15R-ZnS in R3m, S on Zn's site, site 3a at 0 0 0
functional: r2SCAN with HSE06 band edges
zero phonon line (hole capture at charge -1): 2.00 eV
relaxation energy (hole capture at charge -1): 0.88 eV
mean phonon energy (hole capture at charge -1): 21 meV
lower bound on the Huang Rhys factor (hole capture at charge -1): 42.2
classical barrier to nonradiative capture (hole capture at charge -1): 0.36 eV
emission peak if radiative (hole capture at charge -1): 1.12 eV

Ca4P6O19 in P-1, Cl on O's site, site 2i at 0.18 0.97 0.44
functional: r2SCAN with HSE06 band edges
transition level above valence band (+1/-1): 4.62 eV
transition level below conduction band (+1/-1): 2.82 eV